AgCuHgGeS4 [I-4], (101) face, terminated by half a plane of Hg, with S beneath, from the bulk band edges
functional: HSE06
CBM depth below vacuum: 4.76 eV